Calculated properties

| compound | space group | method | highest Γ-point phonon frequency without LO–TO splitting [1/cm] | min. optical phonon freq. [1/cm] | rms vibrational wavenumber [1/cm] |
|---|---|---|---|---|---|
| magnesium zinc nitride (MgZn2N2) | No. 164 | r2SCAN meta-GGA | 444 | 146 | 290 |